r2SCAN meta-GGA predicts that AgMgF5 [C2/c] has a net spin moment of 0.00 μB per atom. r2SCAN+rVV10 gives TlAuSe2 [I-42d] a net spin moment of 0.00 μB per atom. r2SCAN+rVV10 predicts that GaCCl6F [P-1] has a net spin moment of 0.00 μB per atom. r2SCAN meta-GGA gives CdIr2Se4 [C2/m] a net spin moment of 0.00 μB per atom. r2SCAN meta-GGA predicts that ZnGaON [R3m] has a net spin moment of 0.00 μB per atom. r2SCAN meta-GGA predicts that NiVOSeBr [Pmmn] (remark: the magnetic order is undecided) has a net spin moment of 0.64 μB per atom. r2SCAN+U gives Dy2MoO6 [C2/c] (remark: 4f moments left out) a net spin moment of 0.00 μB per atom. HSE06 hybrid DFT predicts that LaNb3O6 [P6322] has a net spin moment of 0.00 μB per atom. r2SCAN meta-GGA gives L10 MnIr a net spin moment of 0.00 μB per atom. r2SCAN+rVV10 predicts that barium pernitride (BaN2) [C2/c] has a net spin moment of 0.00 μB per atom. r2SCAN+rVV10 predicts that Ag2Sn2Ge3P6 [I-42m] has a net spin moment of 0.00 μB per atom. r2SCAN meta-GGA gives BiB3O6 [Pca21] a net spin moment of 0.00 μB per atom.